Simulation summary

[r2SCAN meta-GGA] Sr2YZn4Si4 in Immm: maximum ρλ over the transport axes = 56.8 ×10⁻¹⁶ Ω m²
[r2SCAN meta-GGA] Ba-Ni-Sn compound BaNiSn2 in R-3m: maximum ρλ over the transport axes = 37.9 ×10⁻¹⁶ Ω m²
[r2SCAN meta-GGA] zirconium oxide Zr6O in P-31m: maximum ρλ over the transport axes = 30.5 ×10⁻¹⁶ Ω m²
[r2SCAN meta-GGA] cerium neptunium tantalum nitride Ce2NpTaN6 in P2_1/c: maximum ρλ over the transport axes = 107 ×10⁻¹⁶ Ω m², spin polarization P of the electric current = 100 %
[r²SCAN+rVV10] lanthanum yttrium indium nitride La2YInN in P4/mmm: maximum ρλ over the transport axes = 24.6 ×10⁻¹⁶ Ω m²
[r2SCAN meta-GGA] strontium platinum gallium antimonide Sr2Pt4Ga3Sb in P-4m2: maximum ρλ over the transport axes = 49.8 ×10⁻¹⁶ Ω m²
[r²SCAN+rVV10] strontium platinum arsenide Sr2PtAs3 in Fmmm: maximum ρλ over the transport axes = 111 ×10⁻¹⁶ Ω m²
[r2SCAN meta-GGA] Zr2PdCu3Al2 in P3m1: maximum ρλ over the transport axes = 47.1 ×10⁻¹⁶ Ω m²
[r2SCAN meta-GGA] ordered ScMg2.5Zn0.5 in Amm2: maximum ρλ over the transport axes = 16.1 ×10⁻¹⁶ Ω m²
[r²SCAN+rVV10] gold bismuth antimonide Au2BiSb in R-3m: maximum ρλ over the transport axes = 8.82 ×10⁻¹⁶ Ω m²
[r2SCAN meta-GGA] Ni-Pd-Pt compound NiPd2Pt in P4/mmm: maximum ρλ over the transport axes = 9.74 ×10⁻¹⁶ Ω m², spin polarization P of the electric current = 17 %
[r2SCAN meta-GGA] calcium cobalt silicide CaCo9Si4 in I4/mcm: maximum ρλ over the transport axes = 30.2 ×10⁻¹⁶ Ω m², spin polarization P of the electric current = 90 %